First-principles data

- BaSrW$_2$O$_8$ (space group I-4): mBEEF E$_{mix}$ (ref. BaWO$_4$ and SrWO$_4$, both I41/a) 8.475 meV per atom